## ZrS₂ (zirconium(IV) sulfide) (space group R3̄m, #166), two-dimensional crystal, 3-layer slab
LDA results
directionally averaged hole effective mass (harmonic mean): 0.242 m_e

## ZnHg₃V₄O₁₄ (space group C2, #5)
GGA-PBEsol results
remark: doubtful
directionally averaged hole effective mass (harmonic mean): 2.751 m_e

## Al₃PAs₂ (space group Cmc2₁, #36)
TPSS results
directionally averaged hole effective mass (harmonic mean): 0.378 m_e

## Rb₂KNb₃O₉ (space group P3m1, #156)
HSE06 results
remark: doubtful
directionally averaged hole effective mass (harmonic mean): 1.722 m_e

## Al5In2GaSb4As4 (space group P1)
HISS+SOC results
directionally averaged hole effective mass (harmonic mean): 0.207 m_e
ΔH_mix relative to Al₅Ga₃Sb₄As₄ (Cm) and Al₅In₃Sb₄As₄ (Cm): 3.858 meV per atom

## NiMoO₄ (nickel molybdate) (space group Cmcm, #63)
optB88-vdW results
remark: doubtful
directionally averaged hole effective mass (harmonic mean): 3.285 m_e

## Ge₃S₂I₂ (space group C2/m, #12)
LDA results
directionally averaged hole effective mass (harmonic mean): 0.175 m_e

## Li3AgBi4Zr2O8Se4 (space group C222)
r²SCAN results
directionally averaged hole effective mass (harmonic mean): 0.627 m_e

## CrBO4 (space group I-4)
PBEsol+U results
directionally averaged hole effective mass (harmonic mean): 2.403 m_e
maximum site-projected spin moment: 1.198 μ_B

## Ga₂Al₂PSb₃ (space group Cm, #8)
r²SCAN results
directionally averaged hole effective mass (harmonic mean): 0.166 m_e

## ScBi₂S₄Cl (space group C2/m, #12)
GGA-PBEsol results
directionally averaged hole effective mass (harmonic mean): 0.626 m_e

## CsAuSe2S (space group C2/c)
GGA-PBEsol results
directionally averaged hole effective mass (harmonic mean): 0.636 m_e
Voigt–Reuss–Hill shear modulus: 5.88 GPa
Hill-averaged Young's modulus: 15.60 GPa
ν (Hill average): 0.326
longitudinal wave velocity of the polycrystalline aggregate: 1.979 km/s

## WMoSTe₃ (space group P2₁/m, #11)
LDA results
directionally averaged hole effective mass (harmonic mean): 2.116 m_e

## BaSrTi2O6 (space group R3m)
HSE06 results
remark: doubtful
directionally averaged hole effective mass (harmonic mean): 1.421 m_e

## SrPbTi₆O₁₄ (space group Pm, #6)
GGA-PBEsol results
directionally averaged hole effective mass (harmonic mean): 1.798 m_e
median energy of optical transitions: 5.861 eV
ΔH_mix relative to PbTi₃O₇ (P21/m) and SrTi₃O₇ (P21/m): -1.018 meV per atom

## Cd5S2Te3 (space group Imm2)
r²SCAN results
directionally averaged hole effective mass (harmonic mean): 0.438 m_e

## half-Heusler ZrNiGe
r2SCAN-L results
directionally averaged hole effective mass (harmonic mean): 0.568 m_e

## RbLiBr2 (space group Immm)
LDA results
remark: doubtful
directionally averaged hole effective mass (harmonic mean): 0.961 m_e

## SnC₇ (space group P4̄3m, #215)
HSE06 results
directionally averaged hole effective mass (harmonic mean): 0.334 m_e

## BaAgAsTe₃ (space group P2₁/m, #11)
r²SCAN results
remark: doubtful: the gap is so narrow that the bands may be inverted
directionally averaged hole effective mass (harmonic mean): 0.552 m_e

## CsLiCdSe2 (space group I-4m2)
GGA-PBEsol results
directionally averaged hole effective mass (harmonic mean): 0.505 m_e
Voigt–Reuss–Hill shear modulus: 15.14 GPa
Hill-averaged Young's modulus: 37.68 GPa
second-order elastic constant C11: 55.26 GPa
second-order elastic constant C12: 10.17 GPa
second-order elastic constant C13: 14.33 GPa

## Li₂SnS₃ (space group Cmc2₁, #36)
GGA-PBEsol results
directionally averaged hole effective mass (harmonic mean): 0.700 m_e

## Pb₆Te₃Se₂S (space group Pmm2, #25)
HISS results
remark: doubtful
directionally averaged hole effective mass (harmonic mean): 0.117 m_e

## Cs2AgCoCl6 (space group P-3m1)
HSE06 results
remark: doubtful
directionally averaged hole effective mass (harmonic mean): 3.510 m_e

## YScNb₂O₈ (space group I4̄, #82)
HLE16 results
directionally averaged hole effective mass (harmonic mean): 2.358 m_e
median energy of optical transitions: 7.008 eV

## MgZnIn₂Si₂N₆ (space group P1, #1)
r²SCAN results
remark: doubtful
directionally averaged hole effective mass (harmonic mean): 0.905 m_e

## Al₅Ga₃P₄As₄ (space group Cm, #8)
HSE06 results
directionally averaged hole effective mass (harmonic mean): 0.244 m_e
ΔH_mix relative to Ga₂PAs (P21/m) and Al₂PAs (P21/m): -8.348 meV per atom

## LiSn₂Cl₅ (space group P1, #1)
GGA-PBEsol results
remark: doubtful
directionally averaged hole effective mass (harmonic mean): 1.022 m_e

## Li₃TaNb₂Co₃Al₃ (space group Imm2, #44)
WC results
remark: doubtful
directionally averaged hole effective mass (harmonic mean): 0.384 m_e

## Ga₂TeS₄ (space group C2/m, #12)
r2SCAN+D3(BJ) results
remark: doubtful
directionally averaged hole effective mass (harmonic mean): 0.641 m_e

## LaPbSbO6 (space group P312)
HLE16 results
remark: doubtful
directionally averaged hole effective mass (harmonic mean): 3.970 m_e

## Hf₃SnO₈ (space group P2, #3)
GGA-PBEsol results
remark: doubtful
directionally averaged hole effective mass (harmonic mean): 2.202 m_e